DFT results

## GaFe8 (P-3m1, trigonal)
DFT-r2SCAN results
heat of formation: -0.06 eV atom⁻¹

## Rh2(TeO3)3 (P63/m)
DFT-r2SCAN results
⟨γ⟩_Wulff: 0.62 J m⁻²
fractional area of the dominant set of symmetry-equivalent faces on the Wulff polyhedron: 45 %
ECS flatness: 1
crystal elongation from the Wulff construction: 1.22
equilibrium crystal shape (ECS) sphericity Ψ: 0.94
nanoparticle formation energy (size 5 nm): -0.882 eV atom⁻¹

## zinc germanium dinitride (ZnGeN2) (P3m1, trigonal)
r2SCAN, without spin-orbit coupling, over all directions results
electron effective mass m*: 0.18 m_e

## Ni9Re2W (P63/mmc, hexagonal)
DFT-r2SCAN results
bulk modulus B: 265 GPa